Computed values

[revPBE] NaCuSe(100) surface (P4/nmm), thickness t = 6.0 Å: electron affinity χ = 2.92 eV